Calculated properties

[MACE-MPA-0 (machine-learned potential)] alpha-ThSi2-type lanthanum disilicide (I4₁/amd): ΔEf = -0.68 eV/atom; vs lab value: formation enthalpy = -44.4 kcal/mol (298 K)